DFT results

At the DFT (PBEsol) level, ordered Hg0.25Cd0.75S0.5Se0.5 [P3m1, trigonal] (+2% biaxial strain in the (0001) plane) shows a lowest q = 0 optical phonon frequency ν_opt (minus sign if imaginary) of 22.71 cm⁻¹.